Mg4SnGeSi2N8 [P1], +2.25% uniaxial strain along [100], other dimensions held by PET-OMAD-S (machine-learned potential) → strain energy per atom 4.535 meV per atom, uniaxial normal stress (compression negative) 5.524 GPa
monoclinic ordered MoS0.25Te1.75 [Cm, no. 8], +2% biaxial strain in the (001) plane by rev-vdW-DF2 → strain energy per atom 4.896 meV per atom, average of the two in-plane principal stresses (tension taken as positive) 1.601 GPa
tetragonal ordered Mg0.5Zn0.5O [P4/mmm, no. 123], -4.5% uniaxial strain along [100], other dimensions held by PET-OMat-S (machine-learned potential) → strain energy per atom 20.07 meV per atom, uniaxial normal stress (compression negative) -15.14 GPa
Bi2BrICl4, sheet, +1% biaxial strain in its plane by PET-OMAD-S (machine-learned potential) → strain energy per atom 0.522 meV per atom, average in-plane stress (tensile positive) 0.151 N/m
trigonal Cu2Ru4Ta3Ti3 [P-3m1, no. 164], -2.4% biaxial strain in the (0001) plane by PBE → strain energy per atom 18.40 meV per atom, average of the two in-plane principal stresses (tension taken as positive) -8.428 GPa
InAlB2Sb4 [Cm], -3% biaxial strain in the (001) plane, other dimensions held by PET-OMAD-S (machine-learned potential) → strain energy per atom 23.27 meV per atom, average of the two in-plane principal stresses (tension taken as positive) -5.462 GPa
rhombohedral Cd4RbAs3 [R-3m, no. 166], +1% biaxial strain in the (0001) plane by LDA → strain energy per atom 1.663 meV per atom, average of the two in-plane principal stresses (tension taken as positive) 1.020 GPa
tetragonal Cu3AsSe4 [I-42m, no. 121], +3% uniaxial strain along [100] by PET-MAD-S 1.6 (machine-learned potential) → strain energy per atom 2.842 meV per atom, uniaxial normal stress (compression negative) 1.380 GPa
tetragonal Al11W2Ti3 [P4mm, no. 99], -2.4% uniaxial strain along [110], other dimensions held by PET-OMat-S (machine-learned potential) → strain energy per atom 7.968 meV per atom, uniaxial normal stress (compression negative) -7.111 GPa
rhombohedral Fe2S3 [R-3c, no. 167], -1.5% uniaxial strain along [0001] by r2SCAN → strain energy per atom 1.478 meV per atom, uniaxial normal stress (compression negative) -2.601 GPa
orthorhombic LiGeNbO5 [Pnma, no. 62], -1.5% uniaxial strain along [100] by PBE → strain energy per atom 1.099 meV per atom, uniaxial normal stress (compression negative) -1.691 GPa
rock-salt AlAs, +1.5% biaxial strain in the (001) plane by PET-OMAD-S (machine-learned potential) → strain energy per atom 4.992 meV per atom, average of the two in-plane principal stresses (tension taken as positive) 2.729 GPa